Relaxed structures from a DFT study of Ru(Me-amd)(CO)2 adsorbed on Al/Ru-terminated RuAl(110)

They can include metastable forms and reference structures, such as a clean host or a free molecule. Learned potentials proposed many of the starting structures, and made any amorphous part.

A slab (Al56C6H9N2O2Ru57), relaxed in rev-vdW-DF2 with the first 56 atoms held:
132
Lattice="14.6617 0 0 -4.8872 12.0953 0 0 0 22.5" pbc="T T F"
Al 3.665 0 6
Al 10.996 0 6
Ru 1.222 0.864 6
Ru 8.553 0.864 6
Al 6.109 1.728 6
Al 13.44 1.728 6
Ru 3.665 2.592 6
Ru 10.996 2.592 6
Al 1.222 3.456 6
Al 8.553 3.456 6
Ru -1.222 4.32 6
Ru 6.109 4.32 6
Al 3.665 5.184 6
Al 10.996 5.184 6
Ru 1.222 6.048 6
Ru 8.553 6.048 6
Al -1.222 6.912 6
Al 6.109 6.912 6
Ru 3.665 7.776 6
Ru 10.996 7.776 6
Al 1.222 8.639 6
Al 8.553 8.639 6
Ru -1.222 9.503 6
Ru 6.109 9.503 6
Al -3.665 10.367 6
Al 3.665 10.367 6
Ru 1.222 11.231 6
Ru 8.553 11.231 6
Al 0 0 8.116
Al 7.331 0 8.116
Ru 4.887 0.864 8.116
Ru 12.218 0.864 8.116
Al 2.444 1.728 8.116
Al 9.774 1.728 8.116
Ru 0 2.592 8.116
Ru 7.331 2.592 8.116
Al 4.887 3.456 8.116
Al 12.218 3.456 8.116
Ru 2.444 4.32 8.116
Ru 9.774 4.32 8.116
Al 0 5.184 8.116
Al 7.331 5.184 8.116
Ru -2.444 6.048 8.116
Ru 4.887 6.048 8.116
Al 2.444 6.912 8.116
Al 9.774 6.912 8.116
Ru 0 7.776 8.116
Ru 7.331 7.776 8.116
Al -2.444 8.639 8.116
Al 4.887 8.639 8.116
Ru 2.444 9.503 8.116
Ru 9.774 9.503 8.116
Al 0 10.367 8.116
Al 7.331 10.367 8.116
Ru -2.444 11.231 8.116
Ru 4.887 11.231 8.116
Ru 1.283 0.889 10.147
Al 3.682 -0.001 10.236
Al 10.982 0.006 10.24
Ru 8.549 0.861 10.216
Al 6.114 1.73 10.211
Al 13.429 1.744 10.195
Ru 3.674 2.605 10.207
Al 1.22 3.466 10.236
Al 8.563 3.454 10.21
Ru 6.12 4.321 10.208
Al 3.675 5.192 10.209
Al 10.997 5.178 10.197
Ru 1.224 6.046 10.219
Ru 8.554 6.051 10.221
Al -1.221 6.914 10.195
Al 6.102 6.907 10.21
Ru 3.654 7.777 10.209
Ru 10.983 7.783 10.242
Al 1.208 8.639 10.2
Ru -1.228 9.521 10.22
Ru 6.094 9.493 10.2
Al -3.654 10.356 10.248
Al 3.657 10.366 10.214
Ru 1.218 11.23 10.226
Ru 8.514 11.178 10.153
Ru 11.004 2.581 10.253
Ru -1.21 4.315 10.257
Al 8.561 8.627 10.254
Al -0.012 0.033 11.902
Ru 4.902 0.889 12.307
Al 2.472 1.747 12.327
Ru 7.357 2.598 12.308
Al 4.92 3.462 12.34
Ru 2.489 4.338 12.297
Ru 9.79 4.349 12.302
Al 7.337 5.189 12.348
Ru -2.441 6.044 12.289
Ru 4.887 6.053 12.316
Al 2.44 6.915 12.343
Ru -0.021 7.766 12.296
Ru 7.271 7.779 12.302
Al -2.456 8.644 12.283
Al 4.83 8.648 12.342
Ru 2.373 9.5 12.301
Al 7.296 10.356 12.294
Ru 4.853 11.211 12.303
Al 7.323 0.002 12.355
Al 9.791 1.716 12.362
Al 12.228 3.442 12.364
Al 0.031 5.147 12.377
Al 9.743 6.969 12.356
Al -0.085 10.397 12.367
Ru 12.246 0.838 12.466
Ru 0.005 2.538 12.522
Ru -2.534 11.263 12.489
Ru 9.778 9.589 12.634
Ru 9.553 12.053 14.151
C 12.458 0.347 14.433
C 0.219 2.224 14.385
N -3.179 11.097 14.459
C -3.834 9.799 14.579
N 9.449 10.029 14.64
H -2.132 8.57 15.106
H 10.962 7.76 15.286
H 7.521 9.585 15.333
O 11.806 0.324 15.427
H 2.849 0.47 15.428
C -3.181 8.721 15.404
H 8.691 8.249 15.522
O 0.369 2.309 15.556
C 8.563 9.34 15.578
C -2.365 11.534 15.606
H -1.468 10.902 15.722
H -3.193 8.994 16.474
H -2.952 11.503 16.541
H 8.774 9.685 16.605

A slab (Al56C6H9N2O2Ru57), relaxed in rev-vdW-DF2 with the first 56 atoms held:
132
Lattice="14.6617 0 0 -4.8872 12.0953 0 0 0 22.5" pbc="T T F"
Al 3.665 0 6
Al 10.996 0 6
Ru 1.222 0.864 6
Ru 8.553 0.864 6
Al 6.109 1.728 6
Al 13.44 1.728 6
Ru 3.665 2.592 6
Ru 10.996 2.592 6
Al 1.222 3.456 6
Al 8.553 3.456 6
Ru -1.222 4.32 6
Ru 6.109 4.32 6
Al 3.665 5.184 6
Al 10.996 5.184 6
Ru 1.222 6.048 6
Ru 8.553 6.048 6
Al -1.222 6.912 6
Al 6.109 6.912 6
Ru 3.665 7.776 6
Ru 10.996 7.776 6
Al 1.222 8.639 6
Al 8.553 8.639 6
Ru -1.222 9.503 6
Ru 6.109 9.503 6
Al -3.665 10.367 6
Al 3.665 10.367 6
Ru 1.222 11.231 6
Ru 8.553 11.231 6
Al 0 0 8.116
Al 7.331 0 8.116
Ru 4.887 0.864 8.116
Ru 12.218 0.864 8.116
Al 2.444 1.728 8.116
Al 9.774 1.728 8.116
Ru 0 2.592 8.116
Ru 7.331 2.592 8.116
Al 4.887 3.456 8.116
Al 12.218 3.456 8.116
Ru 2.444 4.32 8.116
Ru 9.774 4.32 8.116
Al 0 5.184 8.116
Al 7.331 5.184 8.116
Ru -2.444 6.048 8.116
Ru 4.887 6.048 8.116
Al 2.444 6.912 8.116
Al 9.774 6.912 8.116
Ru 0 7.776 8.116
Ru 7.331 7.776 8.116
Al -2.444 8.639 8.116
Al 4.887 8.639 8.116
Ru 2.444 9.503 8.116
Ru 9.774 9.503 8.116
Al 0 10.367 8.116
Al 7.331 10.367 8.116
Ru -2.444 11.231 8.116
Ru 4.887 11.231 8.116
Ru 1.23 0.874 10.203
Ru 8.551 0.868 10.207
Al 6.102 1.719 10.196
Al 13.447 1.71 10.219
Ru 3.666 2.59 10.208
Ru 11.004 2.558 10.224
Al 1.232 3.468 10.204
Al 8.541 3.461 10.216
Ru -1.217 4.318 10.214
Ru 6.095 4.314 10.203
Al 3.659 5.184 10.208
Al 10.991 5.18 10.224
Ru 8.56 6.04 10.231
Ru 1.224 6.056 10.205
Al -1.216 6.914 10.21
Al 6.113 6.91 10.203
Ru 3.664 7.775 10.211
Ru 11.008 7.769 10.249
Al 1.224 8.641 10.212
Al 8.552 8.632 10.194
Ru -1.216 9.502 10.211
Ru 6.097 9.502 10.217
Al -3.655 10.372 10.201
Al 3.677 10.377 10.225
Ru 1.22 11.227 10.203
Ru 8.556 11.238 10.218
Al -1.224 12.09 10.203
Al 6.11 12.07 10.259
Al 12.213 3.433 12.233
Ru 4.881 0.858 12.294
Al 2.461 1.733 12.343
Al 9.724 1.722 12.273
Ru 0.044 2.593 12.271
Ru 7.246 2.591 12.282
Al 4.842 3.48 12.343
Ru 2.429 4.345 12.307
Al -0.012 5.197 12.325
Al 7.26 5.218 12.32
Ru 4.863 6.08 12.296
Al 2.434 6.929 12.348
Ru 0.02 7.781 12.302
Ru 7.322 7.798 12.301
Al 4.885 8.682 12.34
Ru 2.453 9.513 12.297
Ru 9.801 9.47 12.282
Al 7.372 10.349 12.258
Al 0.015 10.363 12.345
Ru -2.426 11.225 12.304
Al -4.837 12.064 12.307
Al 2.433 12.086 12.311
Ru 9.615 4.297 12.439
Al 9.749 6.885 12.357
Al -2.405 8.644 12.375
Ru 4.911 11.299 12.421
Ru 12.174 6.021 12.46
Ru 12.334 0.808 12.558
C 12.101 5.168 14.084
N 10.163 0.587 14.211
Ru 10.967 2.599 14.265
C 9.213 3.678 14.287
C 11.51 0.053 14.453
N 12.373 1.131 14.645
O 11.964 4.454 15.049
H 6.013 10.151 15.025
H 8.276 0.972 15.066
O 8.465 3.772 15.215
H 7.757 10.441 15.16
C 9.211 0.464 15.341
H -0.488 1.956 15.302
C 6.768 10.903 15.292
H 14.136 0.171 15.362
C 13.54 1.085 15.518
H 4.102 11.5 15.543
H 9.615 0.941 16.253
H 6.649 11.158 16.36
H 13.217 1.13 16.572

A slab (Al56C6H9N2O2Ru57), relaxed in rev-vdW-DF2 with the first 56 atoms held:
132
Lattice="14.6617 0 0 -4.8872 12.0953 0 0 0 22.5" pbc="T T F"
Al 3.665 0 6
Al 10.996 0 6
Ru 1.222 0.864 6
Ru 8.553 0.864 6
Al 6.109 1.728 6
Al 13.44 1.728 6
Ru 3.665 2.592 6
Ru 10.996 2.592 6
Al 1.222 3.456 6
Al 8.553 3.456 6
Ru -1.222 4.32 6
Ru 6.109 4.32 6
Al 3.665 5.184 6
Al 10.996 5.184 6
Ru 1.222 6.048 6
Ru 8.553 6.048 6
Al -1.222 6.912 6
Al 6.109 6.912 6
Ru 3.665 7.776 6
Ru 10.996 7.776 6
Al 1.222 8.639 6
Al 8.553 8.639 6
Ru -1.222 9.503 6
Ru 6.109 9.503 6
Al -3.665 10.367 6
Al 3.665 10.367 6
Ru 1.222 11.231 6
Ru 8.553 11.231 6
Al 0 0 8.116
Al 7.331 0 8.116
Ru 4.887 0.864 8.116
Ru 12.218 0.864 8.116
Al 2.444 1.728 8.116
Al 9.774 1.728 8.116
Ru 0 2.592 8.116
Ru 7.331 2.592 8.116
Al 4.887 3.456 8.116
Al 12.218 3.456 8.116
Ru 2.444 4.32 8.116
Ru 9.774 4.32 8.116
Al 0 5.184 8.116
Al 7.331 5.184 8.116
Ru -2.444 6.048 8.116
Ru 4.887 6.048 8.116
Al 2.444 6.912 8.116
Al 9.774 6.912 8.116
Ru 0 7.776 8.116
Ru 7.331 7.776 8.116
Al -2.444 8.639 8.116
Al 4.887 8.639 8.116
Ru 2.444 9.503 8.116
Ru 9.774 9.503 8.116
Al 0 10.367 8.116
Al 7.331 10.367 8.116
Ru -2.444 11.231 8.116
Ru 4.887 11.231 8.116
Al 3.668 0.003 10.211
Ru 1.225 0.875 10.205
Ru 8.548 0.852 10.206
Al 6.1 1.721 10.193
Al 13.439 1.732 10.206
Ru 3.655 2.588 10.207
Ru 10.986 2.589 10.218
Al 8.548 3.439 10.19
Al 1.212 3.465 10.194
Ru -1.227 4.34 10.238
Ru 6.097 4.31 10.218
Al 3.654 5.176 10.209
Ru 8.561 6.024 10.231
Ru 1.217 6.053 10.213
Al -1.223 6.91 10.218
Al 6.116 6.907 10.223
Ru 3.673 7.764 10.211
Ru 10.994 7.776 10.224
Al 1.237 8.638 10.209
Al 8.532 8.633 10.228
Ru -1.194 9.515 10.182
Ru 6.112 9.489 10.24
Al -3.638 10.381 10.186
Al 3.666 10.353 10.21
Ru 1.225 11.232 10.208
Ru 8.57 11.226 10.219
Al 6.118 12.086 10.201
Al 10.996 5.173 10.29
Al 9.75 7.008 12.231
Al -2.39 8.665 12.229
Al 0.019 0.082 12.348
Ru 12.226 0.833 12.301
Ru 4.897 0.877 12.303
Al 2.462 1.717 12.344
Al 9.776 1.695 12.308
Ru 0.029 2.63 12.305
Ru 7.319 2.567 12.263
Al 12.241 3.409 12.289
Al 4.855 3.462 12.331
Ru 2.395 4.303 12.303
Al -0.047 5.243 12.345
Al 7.299 5.192 12.304
Ru 4.842 6.045 12.287
Al 2.425 6.907 12.339
Ru 0.006 7.809 12.302
Ru 2.44 9.499 12.315
Ru 9.796 9.627 12.26
Al 0.003 10.387 12.343
Ru -2.435 11.236 12.3
Ru 4.88 11.231 12.298
Al 2.442 12.08 12.341
Ru 9.762 4.235 12.446
Al 4.875 8.631 12.359
Al 7.315 10.358 12.362
Ru 12.12 5.992 12.509
Ru 7.322 7.806 12.534
N 10.694 6.795 14.072
Ru 8.614 5.881 14.319
N 10.236 4.563 14.45
C 11.303 5.547 14.44
C 7.599 7.854 14.439
H 10.389 8.843 14.482
C 10.893 7.968 14.944
C 7.224 4.9 15.014
H -2.704 8.215 15.076
H 11.245 2.831 15.182
H 9.464 2.81 15.283
C 10.35 3.445 15.392
H -1.599 6.299 15.43
O 7.628 8.302 15.538
O 6.401 4.28 15.56
H 12.796 4.562 15.636
C 12.291 5.534 15.581
H 10.422 7.798 15.927
H 10.401 3.813 16.43
H 11.789 5.722 16.549
